[PBEsol] WC (P-6m2), randomly placed O atoms on C sites, 5.9 per 100 lattice sites, or 12% of the C sites: root-mean-square displacement of the atoms from their lattice sites = 0.02 Å, largest principal strain against the perfect crystal at equal volume (in any cell, uncertain by up to 2 points) = 0.2 %
[PBEsol] Ir (Fm-3m), random substitution of iridium by phosphorus, N_defects/N_sites = 12.0/100 (remark: many defects may have changed form on relaxing; not fully relaxed): root-mean-square displacement of the atoms from their lattice sites = 0.31 Å, largest principal strain against the perfect crystal at equal volume (in any cell, uncertain by up to 2 points) = 0.8 %
[PBEsol] palladium silicide PdSi (Pnma), random substitution of silicon by palladium, defect-to-lattice-site ratio 6.2:100, corresponding to 12% of the silicon positions (remark: a cell changed shape, which a film might not allow): root-mean-square displacement of the atoms from their lattice sites = 0.22 Å, largest principal strain against the perfect crystal at equal volume (in any cell, uncertain by up to 2 points) = 7.7 %
[PBEsol] HfN (Fm-3m), randomly placed C atoms on N sites, 12.0 per 100 lattice sites, or 24% of the N sites: root-mean-square displacement of the atoms from their lattice sites = 0.02 Å, largest principal strain against the perfect crystal at equal volume (in any cell, uncertain by up to 2 points) = 0.2 %
[PBEsol] molybdenum silicide MoSi2 (I4/mmm), randomly distributed O interstitials, N_defects/N_sites = 12.2/100 (remark: a cell changed shape, which a film might not allow; not fully relaxed): root-mean-square displacement of the atoms from their lattice sites = 0.27 Å, largest principal strain against the perfect crystal at equal volume (in any cell, uncertain by up to 2 points) = 3.5 %, mean number of Si neighbors of an interstitial = 2.2, mean number of Mo neighbors of an interstitial = 1.8
[PBEsol] niobium silicide NbSi2 (P6222), randomly distributed O interstitials, N_defects/N_sites = 5.8/100: root-mean-square displacement of the atoms from their lattice sites = 0.16 Å, largest principal strain against the perfect crystal at equal volume (in any cell, uncertain by up to 2 points) = 0.6 %, mean number of Si neighbors of an interstitial = 2, mean number of Nb neighbors of an interstitial = 0.2
[PBEsol] ZrSi2 (Cmcm), randomly placed Si vacancies, 2.9 per 100 lattice sites, or 4% of the Si sites: root-mean-square displacement of the atoms from their lattice sites = 0.06 Å, largest principal strain against the perfect crystal at equal volume (in any cell, uncertain by up to 2 points) = 0.4 %
[PBEsol] Al3Sc intermetallic (Pm-3m), site-exchange disorder, S_LRO = 0.74, versus 1 for the ordered crystal and 0 for random site occupancy: root-mean-square displacement of the atoms from their lattice sites = 0.07 Å, largest principal strain against the perfect crystal at equal volume (in any cell, uncertain by up to 2 points) = 0.3 %
[PBEsol] Al3Nb (I4/mmm), randomly placed interstitial O atoms, D022 structure, 12.0 per 100 lattice sites: root-mean-square displacement of the atoms from their lattice sites = 0.14 Å, largest principal strain against the perfect crystal at equal volume (in any cell, uncertain by up to 2 points) = 2.4 %, mean number of Al neighbors of an interstitial = 3.8, mean number of Nb neighbors of an interstitial = 1
[PBEsol] IrAl intermetallic (Pm-3m), randomly distributed Ir vacancies, defect-to-lattice-site ratio 11.8:100, corresponding to 24% of the iridium positions: root-mean-square displacement of the atoms from their lattice sites = 0.09 Å, largest principal strain against the perfect crystal at equal volume (in any cell, uncertain by up to 2 points) = 0.4 %
[PBEsol] titanium silicide TiSi2 (Fddd), random substitution of silicon by boron, defect-to-lattice-site ratio 6.2:100, corresponding to 9% of the silicon positions: root-mean-square displacement of the atoms from their lattice sites = 0.15 Å, largest principal strain against the perfect crystal at equal volume (in any cell, uncertain by up to 2 points) = 0.4 %
[PBEsol] Ta2N (P-3m1), randomly placed C atoms on N sites, 6.1 per 100 lattice sites, or 18% of the N sites: root-mean-square displacement of the atoms from their lattice sites = 0.01 Å, largest principal strain against the perfect crystal at equal volume (in any cell, uncertain by up to 2 points) = 0.2 %